First-principles data

Compound  Symmetry  Theory  ΔE (vs. Amm2 phase) [meV atom⁻¹]
tetragonal BaTiO3  P4mm  PET-OMAD-S (machine-learned potential)  1.40